First-principles data

crystal; space group; method; maximum spin magnetic moment on a single atom [μ_B]
Sr-Er-Ir compound SrErIr₄; F4̄3m; DFT-PBEsol; 2.614